Simulation summary

Within PBEsol+U, CSiO4 in Cmmm (remark: doubtful) is found to have a hole eff. mass (directional harmonic avg.) of 2.383 mₑ.
Within PBEsol+D3(BJ), cinnabar (HgS) is found to have a hole eff. mass (directional harmonic avg.) of 1.679 mₑ.